Within r2SCAN+rVV10, a loss peak (mostly the O-C stretch of CH3 bonded to O; the higher in wavenumber of 2 such) in the infrared difference spectrum (after less before, reacting groups only, field normal to the surface, 20 cm-1 line width) of the step O-H* + O-Hf(OMe)3* → (O)2Hf(OMe)2* + MeOH (earlier: Hf(OMe)4 monomer binds at O-H and loses OMe as MeOH) on OH-terminated amorphous SiO2 (4.1 OH nm⁻²) (A_cell = 1.5 nm²) (remark: such values missed their lab check in r2SCAN+rVV10; one small patch, and a learned potential made the glass; the product may have lower forms) is found to have a harmonic normal-mode frequency of 1151 cm-1.

Within rev-vdW-DF2, the band of the bend of OH bonded to Si (4 modes per cell) at the reacting site after the step O-H* + MoO2Cl2 → O-MoO2Cl* + HCl on fully OH-passivated Si(111) (one group on each first-layer atom) (A_cell = 1.2 nm²) (remark: an idealized termination; the product may have lower forms) is found to have a harmonic vibrational frequency (intensity-weighted average) of 920 cm-1.